compound  space group  case  method  calculated occupied-unoccupied gap [eV]  maximum site-projected spin moment [μB]
trigonal In₃PAs₂  P3m1, no. 156  neutral point defect V_In (site 3 of 6), calculated in a cell of 48 atoms  HSE06 hybrid DFT  0.000  0.115